First-principles data

HSE run on Zn2SnO4 (space group P4122), As on Sn's site finished: distance from the As atom to its nearest neighbour, O (charge +1) = 1.82 Å, displacement of the As atom from the lattice site (charge +1) = 0.03 Å